Calculated properties

compound & space group & functional & remark & ΔE_mix vs. I4̄m2 CsLiMgS₂ and I4̄m2 CsLiZnS₂ [meV atom⁻¹] \\
\hline
orthorhombic ZnMgLi₂Cs₂S₄ & No. 21 & r2SCAN+D4 & doubtful: it includes the strain energy of another functional's geometry & 3.055 \\